First-principles data

DLPNO-CCSD(T)/CBS//B3LYP-D4 plus ωB97M-V/SMD solvation run on the aqueous cleavage of the Si-O bond of SiF3-OSiH3 (a cluster model of SiO2) by HF, no further explicit waters, etchant at 1 mol/L, associative path (remark: this method missed its lab check; the change with temperature is unreliable) finished: lg(k/s⁻¹) per bond from Eyring theory at 80 °C and c(etchant) = 1 mol/L = -5.0
rev-vdW-DF2 run on cyclo-C(CH2CH3)(SiCl)CHCHCHCH adsorption structure on CoSi2(110) with Co/Si surface termination finished: adsorbate net charge from Bader charge analysis = -0.91 e, Δφ on adsorption at 1.21 nm² per adsorbate = -0.41 eV, highest-frequency harmonic mode of the adsorbate = 3092 cm⁻¹